DFT results

An In atom (neighbours O at 2.08, 2.12, 2.15, 2.20 and 2.43 Å; nearest metal Ga at 3.12 Å; 2.33 Å from the defect) at an O vacancy with one H 2.6 Å away (charge 0; as H on metal; the missing O was bonded to 2 In and 1 Ga; the metals nearest to the vacant site are Ga at 1.9 Å, In at 2.3 Å, In at 2.3 Å, Ga at 3.0 Å and In at 3.4 Å) in amorphous ternary oxide containing indium and gallium in a mole ratio of 3 to 1 was studied in HSE06 on r2SCAN geometries (remark: not checked against measurements; a learned potential made the glass; this method's Ga and In couplings were 30 to 70% too small in two measured radicals; the isotropic part lacks core polarization; this form is never the stable one in HSE06), where its ¹¹⁵In isotropic hyperfine coupling constant equals 208 MHz, its smallest-magnitude principal value of the ¹¹⁵In hyperfine tensor equals 197 MHz, its principal ¹¹⁵In hyperfine coupling constant of intermediate magnitude equals 198 MHz and its principal hyperfine parameter A_ii of ¹¹⁵In (largest in magnitude) equals 229 MHz.

Within LAK on r2SCAN geometries, an In atom (neighbours O at 2.07, 2.12, 2.18 and 2.34 Å; nearest metal Ga at 3.28 Å; 2.12 Å from the defect) with the most spin in its sphere at an O vacancy with one H 2.6 Å away (charge 0; as H on metal; the missing O was bonded to 4 In; the metals nearest to the vacant site are In at 2.1 Å, In at 2.2 Å, In at 2.6 Å, In at 2.7 Å and Ga at 3.6 Å) in low-density a-InGaZnO4 model with ρ = 5.53 g·cm⁻³ (remark: not checked against measurements; a learned potential made the glass; the isotropic part lacks core polarization; this form is never the stable one in HSE06) is found to have a ¹¹⁵In isotropic hyperfine coupling constant of 2664 MHz, a smallest-magnitude principal value of the ¹¹⁵In hyperfine tensor of 2570 MHz, a principal ¹¹⁵In hyperfine coupling constant of intermediate magnitude of 2574 MHz and a principal hyperfine parameter A_ii of ¹¹⁵In (largest in magnitude) of 2847 MHz.

An In atom (neighbours O at 2.06, 2.07, 2.11, 2.11 and 2.45 Å; nearest metal Zn at 3.19 Å; 5.25 Å from the defect) at an O vacancy holding one H (charge 0; as H on metal; the missing O was bonded to 3 In and 1 Zn; nearest metals In at 1.9 Å, In at 2.4 Å, Zn at 2.5 Å, In at 2.6 Å and Zn at 3.6 Å) in amorphous In-Ga-Zn oxide (In:Ga:Zn = 4:2:3) was studied in HSE06 on r2SCAN geometries (remark: not checked against measurements; a learned potential made the glass; it may ionize in a larger cell; this method's Ga and In couplings were 30 to 70% too small in two measured radicals; the isotropic part lacks core polarization; this form is never the stable one in HSE06), where its ¹¹⁵In isotropic hyperfine coupling constant equals 174 MHz, its smallest-magnitude principal value of the ¹¹⁵In hyperfine tensor equals 170 MHz, its principal ¹¹⁵In hyperfine coupling constant of intermediate magnitude equals 171 MHz and its principal hyperfine parameter A_ii of ¹¹⁵In (largest in magnitude) equals 180 MHz.

Within r²SCAN, an In atom (neighbours O at 2.08, 2.19, 2.22, 2.23, 2.25 and 2.61 Å; nearest metal Ga at 3.09 Å; 3.42 Å from the defect) at an O vacancy with one H 2.7 Å away (charge 0; as H on metal; the missing O was bonded to 2 In and 2 Ga; the metals nearest to the vacant site are In at 1.9 Å, Ga at 2.1 Å, In at 2.2 Å, Ga at 2.5 Å and Ga at 3.6 Å) in amorphous ternary oxide containing indium and gallium in a mole ratio of 2 to 1 (remark: not checked against measurements; a learned potential made the glass; this method's Ga and In couplings were 30 to 70% too small in two measured radicals; the isotropic part lacks core polarization; this form is never the stable one in HSE06) is found to have a ¹¹⁵In isotropic hyperfine coupling constant of 65.7 MHz, a smallest-magnitude principal value of the ¹¹⁵In hyperfine tensor of 63.8 MHz, a principal ¹¹⁵In hyperfine coupling constant of intermediate magnitude of 64.0 MHz and a principal hyperfine parameter A_ii of ¹¹⁵In (largest in magnitude) of 69.3 MHz.

An In atom (neighbours O at 2.02, 2.04, 2.08 and 2.12 Å; nearest metal In at 3.31 Å; 2.71 Å from the defect) at an O vacancy (charge +1; the missing O was bonded to 2 In, 1 Ga and 1 Zn; nearest metals Zn at 1.9 Å, Ga at 2.0 Å, In at 2.5 Å, In at 2.7 Å and Ga at 3.2 Å) in amorphous In-Ga-Zn oxide (In:Ga:Zn = 4:1:1) was studied in HSE06 on r2SCAN geometries (remark: not checked against measurements; a learned potential made the glass; the structure isn't a minimum in HSE06; this method's Ga and In couplings were 30 to 70% too small in two measured radicals; the isotropic part lacks core polarization; this form is never the stable one in HSE06), where its ¹¹⁵In isotropic hyperfine coupling constant equals -26.5 MHz, its smallest-magnitude principal value of the ¹¹⁵In hyperfine tensor equals -25.6 MHz, its principal ¹¹⁵In hyperfine coupling constant of intermediate magnitude equals -26.0 MHz and its principal hyperfine parameter A_ii of ¹¹⁵In (largest in magnitude) equals -27.9 MHz.

An In atom (neighbours O at 2.08, 2.12, 2.22, 2.26 and 2.34 Å; nearest metal Ga at 2.98 Å; 3.16 Å from the defect) at an O vacancy holding one H (charge 0; as H on metal; the missing O was bonded to 2 In and 1 Ga; nearest metals Ga at 2.0 Å, In at 2.1 Å, In at 2.2 Å, In at 3.2 Å and Zn at 3.3 Å) in amorphous In-Ga-Zn-O (In:Ga:Zn = 1:2:1) was studied in LAK on r2SCAN geometries (remark: not checked against measurements; a learned potential made the glass; it may ionize in a larger cell; the isotropic part lacks core polarization; this form is never the stable one in HSE06), where its ¹¹⁵In isotropic hyperfine coupling constant equals 998 MHz, its smallest-magnitude principal value of the ¹¹⁵In hyperfine tensor equals 975 MHz, its principal ¹¹⁵In hyperfine coupling constant of intermediate magnitude equals 977 MHz and its principal hyperfine parameter A_ii of ¹¹⁵In (largest in magnitude) equals 1040 MHz.

An In atom (neighbours O at 2.07, 2.09, 2.14, 2.15 and 2.46 Å; nearest metal In at 3.27 Å; 4.1 Å from the defect) at an O vacancy with one H 3.0 Å away (charge 0; as H on metal; the missing O was bonded to 2 Ga and 1 Zn; the metals nearest to the vacant site are Zn at 2.1 Å, In at 2.1 Å, In at 2.5 Å, Ga at 3.2 Å and Ga at 3.6 Å) in amorphous In-Ga-Zn-O (In:Ga:Zn = 2:3:1) was studied in r²SCAN (remark: not checked against measurements; a learned potential made the glass; this method's Ga and In couplings were 30 to 70% too small in two measured radicals; the isotropic part lacks core polarization; this form is never the stable one in HSE06), where its ¹¹⁵In isotropic hyperfine coupling constant equals 98.3 MHz, its smallest-magnitude principal value of the ¹¹⁵In hyperfine tensor equals 97.8 MHz, its principal ¹¹⁵In hyperfine coupling constant of intermediate magnitude equals 97.9 MHz and its principal hyperfine parameter A_ii of ¹¹⁵In (largest in magnitude) equals 99.3 MHz.

An In atom (neighbours O at 2.11, 2.14 and 2.19 Å; H at 1.91 Å; nearest metal Zn at 3.06 Å; 1.91 Å from the defect) with the most spin in its sphere at an O vacancy with one H 3.6 Å away (charge 0; as H on metal; the missing O was bonded to 3 In; the metals nearest to the vacant site are In at 2.0 Å, In at 2.0 Å, In at 2.7 Å, In at 3.4 Å and In at 3.5 Å) in amorphous ternary oxide containing indium and zinc in a mole ratio of 2 to 1 was studied in HSE06 on r2SCAN geometries (remark: not checked against measurements; a learned potential made the glass; it may ionize in a larger cell; this method's Ga and In couplings were 30 to 70% too small in two measured radicals; the isotropic part lacks core polarization; this form is never the stable one in HSE06), where its ¹¹⁵In isotropic hyperfine coupling constant equals 2604 MHz, its smallest-magnitude principal value of the ¹¹⁵In hyperfine tensor equals 2513 MHz, its principal ¹¹⁵In hyperfine coupling constant of intermediate magnitude equals 2515 MHz and its principal hyperfine parameter A_ii of ¹¹⁵In (largest in magnitude) equals 2782 MHz.

Within LAK on r2SCAN geometries, an In atom (neighbours O at 2.08, 2.15, 2.18, 2.18, 2.22 and 2.30 Å; nearest metal Zn at 2.93 Å; 4.99 Å from the defect) at an O vacancy holding one H (charge 0; as H on metal; the missing O was bonded to 2 In and 1 Ga; nearest metals In at 1.7 Å, Ga at 2.0 Å, In at 2.2 Å, Zn at 3.8 Å and In at 3.9 Å) in amorphous In-Ga-Zn-O (In:Ga:Zn = 2:1:1) (remark: not checked against measurements; a learned potential made the glass; it may ionize in a larger cell; the isotropic part lacks core polarization; this form is never the stable one in HSE06) is found to have a ¹¹⁵In isotropic hyperfine coupling constant of 17.8 MHz, a smallest-magnitude principal value of the ¹¹⁵In hyperfine tensor of 16.6 MHz, a principal ¹¹⁵In hyperfine coupling constant of intermediate magnitude of 16.9 MHz and a principal hyperfine parameter A_ii of ¹¹⁵In (largest in magnitude) of 20.0 MHz.